## amorphous Ga-Zn oxide (Ga:Zn = 1:1), O atom (bonded to 1 Ga and 2 Zn at 1.79 to 1.97 Å), defect-free, quenched sample 6
r2SCAN with semicore states results
remark: such values missed their lab check; a learned potential made the glass
¹⁷O C_Q: 5.83 MHz